First-principles data

1. gaseous Zn(C2H5)Br, at 10 Pa with 100 Pa N2 as the bath gas: unimolecular rate theory on r2SCAN-D4//PBE0-D3(BJ) (remark: the same calculation in ωB97M-V missed its lab check on main-group rates) base-10 logarithm of the total one-step unimolecular dissociation rate in s⁻¹ at 100 °C -15.6, base-10 logarithm of the total one-step unimolecular dissociation rate in s⁻¹ at 200 °C -9.5, base-10 logarithm of the total one-step unimolecular dissociation rate in s⁻¹ at 300 °C -5.5, base-10 logarithm of the total one-step unimolecular dissociation rate in s⁻¹ at 400 °C -2.6, temperature where the summed rate of all one-step unimolecular decomposition channels equals 0.01 s⁻¹ 425 °C
2. gaseous Al(CH3CH(CH2)CH3)2(CH3O): PBE0-D3(BJ) molecular dipole moment 1.18 D, E_HOMO -6.88 eV, calculated HOMO–LUMO energy gap 6.57 eV, zero-point vibrational energy 747.5 kJ/mol, standard molar entropy at 298 K 534 J/(mol K)
3. cyclo[C(CH2CH3)CH2CH2CH2CH]* -> cyclo[C(CH2CH3)CH2CH2CHCH]* + H* on Al-terminated RuAl(100): optB88-vdW//rev-vdW-DF2 (remark: not checked against measurements) reaction energy relative to isolated adsorbed species, without coadsorbate interactions 0.13 eV
4. step with initial state cyclo[C(C)CHCHCHCHCH]* and final state CHCHCHCHCHCC* on Mo (110): harmonic transition-state theory on rev-vdW-DF2 (remark: this method missed its lab check on barriers) log10 of the rate constant of the forward reaction in s⁻¹ at 200 °C 5.4, log10 of the rate constant of the forward reaction in s⁻¹ at 300 °C 6.8, log10 of the rate constant of the forward reaction in s⁻¹ at 400 °C 7.7, log10 k_r (s⁻¹) for the reverse reaction at 300 °C 2.8
5. gas-phase electron-impact dissociative ionization MoHF2 + e⁻ → H⁺ + MoF2 + 2e⁻: B2GP-PLYP-D3(BJ)//ωB97X-D3(BJ) (remark: not checked against measurements) thermochemical threshold at 0 K 16.19 eV
6. Al3 Ti1 in #139, Ru_{Ti} defect, Al3Ti-type structure: RPBE (remark: not checked against measurements) formation energy relative to the most stable Ru site in the extreme Al-rich limit, where a native defect has zero formation energy 0.00 eV, formation energy relative to the most stable Ru site in the extreme Ti-rich limit, where a native defect has zero formation energy 0.09 eV, formation energy above that of the most favorable Ru site, for chemical potentials at the middle of their allowed range 0.00 eV
7. clean Ru(0001) surface, reaction Et2S → C4H9S* + H* (by C-H scission; Et2S = diethyl sulfide), surface cell area 1.01 nm²: r2SCAN+rVV10 (remark: this method missed its lab check on barriers) surface reaction barrier starting from the adsorbed state 0.51 eV, apparent barrier (transition state vs. separated reactants) -1.91 eV
8. Σ51 (551)[1-10] symmetric tilt grain boundary in rock-salt TaC: RPBE (remark: not checked against measurements) γ_GB 1.765 J m-2
9. Ta(NtBu)(NEt2)3 adsorbed on a free sheet of graphene, not dissociated, surface concentration 0.68E14 cm-2: r2SCAN+rVV10 shortest adsorbate-surface H(ads)···C(surf) contact (non-bonded) 2.68 angstrom, largest change in Ta-N bond length on adsorption -0.013 angstrom
10. amorphous InGaZnO4 (cooled at 3 K/ps), O atom (bonded to 1 In, 1 Ga and 1 Zn; 2.96 Å from the defect) at an O vacancy holding two H (charge +2; as one H on metal and a hydroxyl; the missing O was bonded to 1 In, 1 Ga and 1 Zn; nearest metals In at 2.0 Å, Ga at 2.0 Å, Zn at 2.5 Å, Zn at 2.9 Å and Ga at 2.9 Å): LAK on r2SCAN geometries (remark: such values missed their lab check; a learned potential made the glass) C_Q(¹⁷O) 5.24 MHz
11. atomic Cl adsorbed on α-cristobalite SiO2(101) with 4.9 Si-CH3 per nm², coverage 0.61 per nm², reacted: on 1 Si, CH3 came loose from the slab, and in the surface 1 Si-C bond opened: rev-vdW-DF2//r2SCAN+rVV10 (remark: not checked against measurements; other products may be lower) reaction energy for chemisorption from the gas, with reaction at the surface (negative = exothermic) -1.02 eV
12. oxygen interstitial (O_i) in a-In-Ga-Zn-O with In:Ga:Zn = 4:2:3, site hosting a peroxide anion at net defect charge 0, cation–O distances 1.92 Å (Ga) and 2.08 Å (Zn) for one atom, 1.94 and 1.99 Å (both Zn) for the other: HISS (remark: a learned potential made the glass; not checked against measurements, and a related check on crystals missed; one site in one model) (0/2-) thermodynamic transition level below the conduction band edge 1.25 eV, (0/2-) thermodynamic transition level above the valence band edge 1.94 eV
13. tetragonal Pt2Si: RPBE cell length a 3.990 angstrom, c-axis lattice parameter 6.052 angstrom [measured: a = 3.933, c = 5.91 Å (α, ZrH2 type, at 34 at.% Si)]
14. amorphous Si3N4 with 4.3 NH2 and 4.3 NH per nm², reaction N-H* + HfCp(NMe2)3 → N-Hf(C5H5)(NMe2)2* + HNMe2 (HfCp(NMe2)3 = (cyclopentadienyl)tris(dimethylamido)hafnium) at a full inhibitor layer of pivalic acid (bound by tBuCOOH + NH2* → C5H9O2* + NH3; 3.4 per nm²), 1.16 nm² cell, gas at 10 Pa: transition-state theory on r2SCAN+rVV10 (remark: not checked against measurements; from a constrained structure, not a true saddle; its edge-sharing tetrahedra may be unusually reactive; one patch of a glass that a learned potential made; the final products' energy is unknown; the slab has a lower form; with estimated vibrations) log10 of the net turnover frequency in s⁻¹ at 150 °C, neglecting competing reactions -117.1, log10 of the net turnover frequency in s⁻¹ at 250 °C, neglecting competing reactions -95.6, log10 of the net turnover frequency in s⁻¹ at 350 °C, neglecting competing reactions -80.9
15. monoclinic HfO2 in P21/c, Ru on Hf's site, charge 0, spin 1, about C1 symmetry, nucleus: O with 3 Hf at 2.08 to 2.14 Å, 2.68 Å from the atom with the most spin: HSE06 hybrid DFT l = 1 component of the spin population in the atom's PAW sphere 0.035 electrons
16. ordered Hf0.5Zr0.5O2 in #7, Ga_{Hf} defect, overall spin moment 2 μB when the defect charge is +1, 1 μB when it is 0, metastable arrangement when it is +1: DD-r2SCAN (remark: the same atoms are lower as another defect; such values missed their lab check) effective harmonic phonon energy of the q = +1 potential energy curve in the +1/0 configuration coordinate diagram 27 meV, energy released on relaxing charge state 0 from the equilibrium geometry of charge state +1 to its own 1.32 eV, mean number of phonons emitted (Huang–Rhys factor) on relaxing in charge state 0 from the charge +1 geometry 39, effective harmonic phonon energy of the q = 0 potential energy curve in the +1/0 configuration coordinate diagram 29 meV, luminescence band width at 0 K for capture of an electron by the defect with charge +1 0.54 eV